| compound | symmetry | system | functional | remark | result | lab value |
|---|---|---|---|---|---|---|
| TaTi$_4$N$_4$ | I4/m | - | r²SCAN | - | ρ$_{calc}$ 7.44 g/cm^3; E$_{hull}$ (compound itself excluded from the hull) 41 meV/atom; cohesive energy 6.78 eV per atom; density of states at the Fermi level 0.40 per eV per atom | - |
| yttrium tetraboride (211) | P4/mbm | - | r²SCAN | - | work function Φ 4.3 eV | YB4 (phase not stated): work function 3.2 eV (1530 to 1890 K, Richardson value, powder cathode on Ta after conditioning, thermionic emission) |
| laitakarite (Bi$_4$Se$_3$) | R$\bar{3}$m | - | r2SCAN+D4 | - | net magnetization 0.0 μ_B/atom | - |
| HoKTe$_2$ | R$\bar{3}$m | - | HSE | 4f levels left out | theoretical electronic band gap 2.0 eV | - |
| Cs2SiSe4 | C2/m | neutral Se vacancy | r²SCAN | - | net magnetic moment of the vacancy supercell relative to the pristine supercell 0.00 Bohr magnetons | - |
| UTaC2 | R-3m | (10-14) surface | the study of a molecule's splitting in DFT (r2SCAN, on a path from the gas that only a learned potential relaxed) | on (10−14) | r2SCAN H$_2$O(g) dissociative chemisorption barrier 0.00 eV | - |
| CeCa$_4$N$_4$ (201) | C2/m | - | r²SCAN | - | surface energy per unit area 0.8 J/m^2 | - |
| SnGe (100) | F$\bar{4}$3m | - | RPBE | - | ΔE_H (RPBE) -0.19 eV | - |
| ZrGe$_2$O$_6$ (10$\bar{1}$1) | P$\bar{3}$1m | - | r²SCAN | - | surface energy per unit area 1.3 J/m^2 | - |
| TcSn$_3$Hf$_{12}$O$_{32}$ | C2 | - | r²SCAN | the magnetic order is undecided | net magnetization 0.1 μ_B/atom | - |
| CrPb$_{15}$S$_{48}$ | Cm | - | PBE0 | - | bandgap calculated with the PBE0 hybrid functional 1.75 eV | - |
| Ag$_3$Mg$_5$ (210) | I4/mcm | - | r²SCAN | - | work function Φ 3.9 eV | - |